crystal; system; method; remark; E_surf (mean of both faces) [J m-2]; energy above the bulk monoclinic (P21/c) polymorph [meV per cation]; bulk energy difference ΔE, parent phase minus monoclinic (P21/c) phase [meV per cation]; magnitude of the vacuum-level step across the film [eV]
free-standing (001) slab of antipolar orthorhombic (Pbca) ZrO₂ with 6 cation layers; Miller indices referred to a 10.1 × 5.3 × 5.1 Å cell, clean surface; PBEsol on r²SCAN+rVV10 geometries; not checked against measurements; 1.68; 504.6; 41.0; 0.00